Calculated properties

Calculations on the (10-10) surface of EuCdSn (P63mc) (12.7 Å film) with HISS yield a calculated bandgap of 0.00 eV.